First-principles data

attack of HBr on Sn(CH3)(OH)2-OSn(OH)2CH3 (a cluster representing a tin-oxo resist) that breaks the Sn–O bond in water, via initial addition of the incoming ligand to the metal, 1 M etchant as a preformed complex, 3 added explicit waters by ωB97M-V/SMD//B3LYP-D4 (remark: this method missed its lab check; rough, as its top isn't a saddle; the metal has fewer neighbors than in many solids, so may react far more easily than its film; the metal may hold too few waters; ωB97M-V's barriers on metals are below measured ones; forms with a further bridge, which can be much lower, were left out) => gas-phase electronic contribution to ΔG‡ at 25 °C 40.0 kJ/mol, implicit solvation contribution to the free energy barrier at 25 °C 11.0 kJ/mol, ZPE contribution to ΔG‡ at 25 °C -4.2 kJ/mol, thermal enthalpy contribution to ΔG‡ at 25 °C 0.0 kJ/mol, −TΔ‡S (25 °C) -2.1 kJ/mol
wet-chemical Si-Si bond oxidation by aqueous peracetic acid in a Si(OH)F2-SiH3 cluster representing silicon, 1 M etchant, +3 explicit H2O, multi-step oxidation by ωB97M-V/SMD//B3LYP-D4 (remark: this method missed its lab check) => gas-phase electronic contribution to ΔG‡ at 25 °C 52.8 kJ/mol, implicit solvation contribution to the free energy barrier at 25 °C -58.5 kJ/mol, ZPE contribution to ΔG‡ at 25 °C 4.7 kJ/mol, thermal enthalpy contribution to ΔG‡ at 25 °C -1.5 kJ/mol, −TΔ‡S (25 °C) 57.3 kJ/mol
breaking of the Si-N bond in a cluster model of SiCN, Si(OH)3-NHSi(CH3)3, on reaction with HF2⁻ in the aqueous phase, extra explicit waters: 3, etchant: 1 M, mechanism: associative by ωB97M-V/SMD//B3LYP-D4 (remark: this method missed its lab check; ωB97M-V's Si-N barriers are far below those from measured etch rates) => gas-phase electronic contribution to ΔG‡ at 25 °C -67.3 kJ/mol, implicit solvation contribution to the free energy barrier at 25 °C 29.5 kJ/mol, ZPE contribution to ΔG‡ at 25 °C 23.3 kJ/mol, thermal enthalpy contribution to ΔG‡ at 25 °C -3.4 kJ/mol, −TΔ‡S (25 °C) 62.5 kJ/mol
acid hydrolysis of the Si–C bond in the low-k organosilicate cluster model Si(OH)3-CH3 by aqueous H3O⁺, reactants plus 3 explicit H2O, etchant conc. 1 M, dissociative mechanism by ωB97M-V/SMD//B3LYP-D4 (remark: this method missed its lab check; probably too high, as the hydronium must stay beside the bond) => gas-phase electronic contribution to ΔG‡ at 25 °C 70.0 kJ/mol, implicit solvation contribution to the free energy barrier at 25 °C 46.3 kJ/mol, ZPE contribution to ΔG‡ at 25 °C 3.3 kJ/mol, thermal enthalpy contribution to ΔG‡ at 25 °C -5.1 kJ/mol, −TΔ‡S (25 °C) 62.6 kJ/mol
the aqueous cleavage of the Zn-O bond of Zn(OH)(H2O)2-OIn(OH)2(H2O) (a cluster model of an oxide of In, Ga, Zn or Sn, such as IGZO or ITO) by oxalic acid, 3 further explicit waters, etchant at 1 mol/L, a path on which the metal first binds the new group by ωB97M-V/SMD//B3LYP-D4 (remark: this method missed its lab check; rough, as its top isn't a saddle; the metal has fewer neighbors than in many solids, so may react far more easily than its film; the metal may hold too few waters; ωB97M-V's barriers on metals are below measured ones; forms with a further bridge, which can be much lower, were left out) => gas-phase electronic contribution to ΔG‡ at 25 °C 51.2 kJ/mol, implicit solvation contribution to the free energy barrier at 25 °C -3.0 kJ/mol, ZPE contribution to ΔG‡ at 25 °C -5.0 kJ/mol, thermal enthalpy contribution to ΔG‡ at 25 °C -0.3 kJ/mol, −TΔ‡S (25 °C) 0.3 kJ/mol
H3O⁺-assisted cleavage of the Si–Ge bond by HF in water for the SiH2(GeH3)-GeH3 cluster model of SiGe, reactants plus 3 explicit H2O, preformed etchant complex conc. 1 M, direct non-adduct route by ωB97M-V/SMD//B3LYP-D4 (remark: this method missed its lab check; ωB97M-V's barriers for Ge and SiGe are far above those from measured etch rates) => gas-phase electronic contribution to ΔG‡ at 25 °C 172.1 kJ/mol, implicit solvation contribution to the free energy barrier at 25 °C -112.2 kJ/mol, ZPE contribution to ΔG‡ at 25 °C 11.5 kJ/mol, thermal enthalpy contribution to ΔG‡ at 25 °C 0.4 kJ/mol, −TΔ‡S (25 °C) 53.3 kJ/mol
aqueous cleavage of the Si-N bond of Si(NHSiH3)3-NH2 (a cluster model of silicon nitride) by H2O2 (keeping its O-O bond), extra explicit waters: 3, etchant: 1 M, mechanism: associative by ωB97M-V/SMD//B3LYP-D4 (remark: this method missed its lab check; ωB97M-V's Si-N barriers are far below those from measured etch rates) => gas-phase electronic contribution to ΔG‡ at 25 °C -38.8 kJ/mol, implicit solvation contribution to the free energy barrier at 25 °C 25.1 kJ/mol, ZPE contribution to ΔG‡ at 25 °C 11.7 kJ/mol, thermal enthalpy contribution to ΔG‡ at 25 °C -2.1 kJ/mol, −TΔ‡S (25 °C) 58.1 kJ/mol
the aqueous cleavage of the Si-Si bond of Si(OH)-Si under the dimer of a nine-atom cage cut from Si(100) and capped with H (a cluster model of silicon) by OH⁻, 3 further explicit waters, etchant at 1 mol/L, associative path by ωB97M-V/SMD//B3LYP-D4 (remark: this method missed its lab check) => gas-phase electronic contribution to ΔG‡ at 25 °C 34.4 kJ/mol, implicit solvation contribution to the free energy barrier at 25 °C 11.2 kJ/mol, ZPE contribution to ΔG‡ at 25 °C -1.6 kJ/mol, thermal enthalpy contribution to ΔG‡ at 25 °C -3.7 kJ/mol, −TΔ‡S (25 °C) 11.4 kJ/mol
the aqueous cleavage of the Si-N bond of SiF3-N(SiH3)2 (a cluster model of silicon nitride) by water (helped by H2SO4), 3 further explicit waters, etchant at 1 mol/L, its parts already together, associative path by ωB97M-V/SMD//B3LYP-D4 (remark: this method missed its lab check; ωB97M-V's Si-N barriers are far below those from measured etch rates) => gas-phase electronic contribution to ΔG‡ at 25 °C 12.7 kJ/mol, implicit solvation contribution to the free energy barrier at 25 °C -26.6 kJ/mol, ZPE contribution to ΔG‡ at 25 °C 0.3 kJ/mol, thermal enthalpy contribution to ΔG‡ at 25 °C -2.3 kJ/mol, −TΔ‡S (25 °C) 63.4 kJ/mol
F⁻-induced Si–N bond scission in SiF3-NH2 (a cluster representing silicon nitride) in water, extra explicit waters: 3, etchant: 1 M, mechanism: associative by ωB97M-V/SMD//B3LYP-D4 (remark: this method missed its lab check; rough, as its top isn't a saddle; ωB97M-V's Si-N barriers are far below those from measured etch rates) => gas-phase electronic contribution to ΔG‡ at 25 °C -75.7 kJ/mol, implicit solvation contribution to the free energy barrier at 25 °C 49.0 kJ/mol, ZPE contribution to ΔG‡ at 25 °C 11.2 kJ/mol, thermal enthalpy contribution to ΔG‡ at 25 °C -1.2 kJ/mol, −TΔ‡S (25 °C) 55.8 kJ/mol
Si-O bond cleavage in Si(OH)3-OB(OH)2 (a borosilicate glass cluster model) by F⁻ in aqueous solution, extra explicit waters: 3, etchant: 1 M, mechanism: associative by ωB97M-V/SMD//B3LYP-D4 (remark: this method missed its lab check) => gas-phase electronic contribution to ΔG‡ at 25 °C -108.6 kJ/mol, implicit solvation contribution to the free energy barrier at 25 °C 72.2 kJ/mol, ZPE contribution to ΔG‡ at 25 °C 18.0 kJ/mol, thermal enthalpy contribution to ΔG‡ at 25 °C -6.8 kJ/mol, −TΔ‡S (25 °C) 70.6 kJ/mol
aqueous oxidation of the Si-B bond of Si(OH)3-BH3⁻ (a cluster model of boron-doped silicon) by peracetic acid, 3 additional explicit water molecules, 1 M etchant, single-step oxidation by ωB97M-V/SMD//B3LYP-D4 (remark: this method missed its lab check) => gas-phase electronic contribution to ΔG‡ at 25 °C -21.4 kJ/mol, implicit solvation contribution to the free energy barrier at 25 °C 68.4 kJ/mol, ZPE contribution to ΔG‡ at 25 °C 5.3 kJ/mol, thermal enthalpy contribution to ΔG‡ at 25 °C -0.4 kJ/mol, −TΔ‡S (25 °C) 53.7 kJ/mol